Simulation summary

- bare cubic TaN(100), distorted, reaction MoO2Cl2 → MoOCl2* + O*, 1.54 nm² periodic slab model: rev-vdW-DF2//r²SCAN+rVV10 (remark: r2SCAN+rVV10 missed its lab check on barriers; a higher saddle may lie on the way; its electronic state is in doubt; other bonds change too; the ideal slab's distortion is peculiar to this cell; the saddle may be that of another motion) activation barrier (from the adsorbed state) 1.23 eV, transition-state energy (relative to the separated reactants) -4.58 eV
- m-HfO2, Hf_i, charge +2, atom: O with 4 Hf at 2.11 to 2.22 Å, 2.1 Å from the defect: HSE06 ΔSCF on r²SCAN geometries (remark: such values missed their lab check) core-level O 1s binding-energy shift (relative to the same site in the perfect crystal) 0.85 eV, core-level O 1s binding-energy shift (relative to the mean over O's sites in the perfect crystal) 0.59 eV
- hexagonal BN, (V_B–H_i) defect complex, at the measured lattice, charge -1, C2v symmetry, local vibrational mode: the only one, mainly a stretch of N-H: RPBE harmonic wavenumber 3189 cm-1
- Ge, (V_Ge–V_Ge) defect complex, at the measured lattice, charge -1, spin 1/2, about Cs symmetry, nucleus: Ge with 4 Ge at 2.45 to 2.54 Å, 3.97 Å from the atom with the most spin, mean of 2 alike: DD-PBE0 on HSE06 geometries (remark: this charge is never the stable one; may be spin-contaminated; the isotropic part lacks core polarization) isotropic ⁷³Ge hyperfine coupling a -10.6 MHz, axial ⁷³Ge hyperfine coupling b (A∥ = a + 2b) -1.46 MHz